Simulation summary

NHNH adsorbed on Ru(10-11) by RPBE//rev-vdW-DF2 (remark: the same calculation in rev-vdW-DF2 missed its lab check) => E_ads (negative if bound) -2.40 eV, E_f (vs. NH3(g), H2(g)) 0.85 eV
amorphous InGaZnO4 (cooled at 3 K/ps), In atom (bonded to 6 O at 2.13 to 2.42 Å), defect-free, quenched sample 7 by HSE06 on r²SCAN geometries (remark: such values missed their lab check, which had only other elements; a learned potential made the glass) => ¹¹⁵In NMR quadrupolar coupling parameter C_Q 202 MHz
diamond cubic elemental silicon [Fd-3m], defect pair of substitutional indium and substitutional gallium, charge -1, spin 1/2, about C3v symmetry, nucleus: Si with 3 Si at 2.33 to 2.34 Å and 1 In at 2.52 Å, 4.2 Å from the atom with the most spin, mean of 3 alike by r²SCAN on HSE06 geometries (remark: the isotropic part lacks core polarization) => Fermi-contact hyperfine coupling a for silicon-29 -9.73 MHz, anisotropic HF interaction constant b for ²⁹Si (defined by A∥ = a + 2b) -3.34 MHz
Ta_2 cluster on α-cristobalite SiO2(101) with 4.9 single silanols per nm², before reaction with the surface by DFT (PBEsol) (remark: the same calculation in r2SCAN+rVV10 missed its lab check; may include a change of the surface itself; rests on an intact structure that is metastable against reacting with the surface) => energy of the heaped or upright form less the flat-lying form 0.69 eV